Simulation summary

Si$_{5}$Ge$_{7}$ in #5 was studied in DFT (r2SCAN), where its mean distance from the Si site to its 4 nearest neighbours equals 2.415 Å.
SnSi2O6 in C2 was studied in DFT-PBEsol, where its mean distance from the Si site to its 4 nearest neighbours equals 1.627 Å.